Fe4Co3Pd (space group Cmmm); DFT-PBE; enthalpy of formation: -0.01 eV/atom
NiAg₆Co₅ (space group P3m1, trigonal); BLYP (remark: doubtful: it includes the strain energy of another functional's geometry); enthalpy of formation: 0.33 eV/atom
GaBAsSb (space group R3m); DFT-PBE; enthalpy of formation: 0.20 eV/atom
CdHg₂Te₃ (space group P3m1, trigonal); DFT-PBEsol; enthalpy of formation: -0.22 eV/atom
MoTi₂TaCN₃ (space group P3m1, trigonal); SevenNet-l3i5 (machine-learned potential); enthalpy of formation: -0.89 eV/atom
Cs2SnGeCl6 (space group Pm); MS2 (remark: doubtful: it includes the strain energy of another functional's geometry); enthalpy of formation: -1.49 eV/atom
VHfO₄ (space group I4̄m2, tetragonal); DFT-PBE; enthalpy of formation: -2.89 eV/atom
SnTiPb₂O₆ (space group Amm2, orthorhombic); DFT-PBEsol; enthalpy of formation: -1.91 eV/atom
HgPbS₂ (space group P3m1, trigonal); DFT (LDA); enthalpy of formation: -0.31 eV/atom
Ga₄SnTe₇ (space group P3̄m1, trigonal); PBE+D3 (remark: doubtful: it includes the strain energy of another functional's geometry); enthalpy of formation: -0.22 eV/atom
NbVCN (space group P3m1, trigonal); DFT (LDA); enthalpy of formation: -0.96 eV/atom
TiHfSr₂O₆ (space group P4/m, tetragonal); MACE-MPA-0 (machine-learned potential); enthalpy of formation: -3.40 eV/atom